## reduced-density amorphous InGaZnO4 (ρ = 5.24 g cm⁻³), In atom (bonded to 4 O; 2.68 Å from the defect) at an O vacancy holding two H (charge +2; as one H on metal and a hydroxyl; the missing O was bonded to 2 Ga and 1 Zn; nearest metals Ga at 1.9 Å, Ga at 1.9 Å, Zn at 2.6 Å, In at 3.6 Å and Ga at 3.8 Å)
DFT-r2SCAN results
remark: not checked against measurements; a learned potential made the glass; without the cell's charged background, about 0.2 eV higher per unit of positive charge; with the core hole its sign may differ
initial-state In 1s binding-energy shift (relative to its element's mean in the defect-free film): 0.51 eV
initial-state In 1s binding-energy shift (relative to the same atom without the defect): 0.19 eV

## amorphous indium gallium zinc oxide with an atomic ratio of In:Ga:Zn = 4:1:1, In atom (with a share of the trapped electrons; neighbours O at 2.10, 2.11, 2.11, 2.15 and 2.53 Å; nearest metal In at 2.88 Å; 6.21 Å from the defect) at interstitial H (charge -1; as a hydroxyl; nearest metals Zn at 2.2 Å, In at 2.4 Å, In at 2.6 Å, Ga at 2.7 Å and Zn at 3.2 Å)
DFT-r2SCAN results
remark: not checked against measurements; a learned potential made the glass; the structure isn't a minimum in HSE06; metals trap two of the electrons, and in HSE06 such forms are almost never as stable as charge +1; includes a lasting rearrangement of the glass; without the cell's charged background, about 0.2 eV higher per unit of positive charge; with the core hole its sign may differ
initial-state In 1s binding-energy shift (relative to its element's mean in the defect-free film): 0.12 eV
initial-state In 1s binding-energy shift (relative to the same atom without the defect): 0.40 eV

## amorphous indium gallium zinc oxide with an atomic ratio of In:Ga:Zn = 2:1:2, In atom (neighbours O at 2.04, 2.06, 2.16 and 2.27 Å; H at 1.80 Å; nearest metal Zn at 2.78 Å; 1.8 Å from the defect) at interstitial H (charge -1; as H on metal; nearest metals In at 1.8 Å, Zn at 1.8 Å, In at 3.0 Å, Zn at 3.1 Å and Zn at 3.2 Å)
DFT-r2SCAN results
remark: not checked against measurements; a learned potential made the glass; usually not the lowest form at this charge; without the cell's charged background, about 0.2 eV higher per unit of positive charge; with the core hole its sign may differ
initial-state In 1s binding-energy shift (relative to its element's mean in the defect-free film): -0.30 eV
initial-state In 1s binding-energy shift (relative to the same atom without the defect): -0.12 eV

## amorphous indium gallium zinc oxide with an atomic ratio of In:Ga:Zn = 5:1:3, In atom (bonded to 5 O; 3.98 Å from the defect) at an O vacancy (charge 0; the missing O was bonded to 1 Ga and 2 Zn; nearest metals Ga at 1.6 Å, Zn at 1.7 Å, Zn at 1.7 Å, Zn at 3.0 Å and Zn at 3.2 Å)
DFT-r2SCAN results
remark: not checked against measurements; a learned potential made the glass; with the core hole its sign may differ
initial-state In 1s binding-energy shift (relative to its element's mean in the defect-free film): 0.06 eV
initial-state In 1s binding-energy shift (relative to the same atom without the defect): -0.03 eV

## amorphous indium gallium zinc oxide with an atomic ratio of In:Ga:Zn = 4:2:3, In atom (bonded to 6 O; 3.45 Å from the defect) at interstitial H (charge -1; as H on metal; nearest metals In at 1.8 Å, In at 2.1 Å, Zn at 2.5 Å, Ga at 2.5 Å and Zn at 3.2 Å)
DFT-r2SCAN results
remark: not checked against measurements; a learned potential made the glass; usually not the lowest form at this charge; without the cell's charged background, about 0.2 eV higher per unit of positive charge; with the core hole its sign may differ
initial-state In 1s binding-energy shift (relative to its element's mean in the defect-free film): -0.17 eV
initial-state In 1s binding-energy shift (relative to the same atom without the defect): -0.04 eV

## amorphous In-Ga oxide (In:Ga = 3:1), In atom (bonded to 6 O; 2.36 Å from the defect) at an O vacancy (charge +2; the missing O was bonded to 4 In and 1 Ga; nearest metals Ga at 2.2 Å, In at 2.2 Å, In at 2.4 Å, In at 2.5 Å and In at 2.6 Å)
DFT-r2SCAN results
remark: not checked against measurements; a learned potential made the glass; includes a lasting rearrangement of the glass; without the cell's charged background, about 0.2 eV higher per unit of positive charge; with the core hole its sign may differ
initial-state In 1s binding-energy shift (relative to its element's mean in the defect-free film): 0.27 eV
initial-state In 1s binding-energy shift (relative to the same atom without the defect): 0.30 eV

## amorphous indium-gallium oxide (2:1 In:Ga), In atom (bonded to 6 O; 3.06 Å from the defect) at interstitial H (charge -1; as H on metal; nearest metals In at 1.9 Å, Ga at 2.4 Å, In at 2.6 Å, Ga at 2.9 Å and In at 3.0 Å)
DFT-r2SCAN results
remark: not checked against measurements; a learned potential made the glass; usually not the lowest form at this charge; without the cell's charged background, about 0.2 eV higher per unit of positive charge; with the core hole its sign may differ
initial-state In 1s binding-energy shift (relative to its element's mean in the defect-free film): 0.55 eV
initial-state In 1s binding-energy shift (relative to the same atom without the defect): 0.17 eV

## amorphous indium gallium zinc oxide with an atomic ratio of In:Ga:Zn = 1:1:2, In atom (neighbours O at 2.11, 2.15, 2.17, 2.20, 2.32 and 2.32 Å; nearest metal Zn at 3.11 Å), defect-free, quenched sample 4
DFT-r2SCAN results
remark: not checked against measurements; a learned potential made the glass
initial-state In 1s binding-energy shift (relative to its element's mean in the defect-free film): 0.03 eV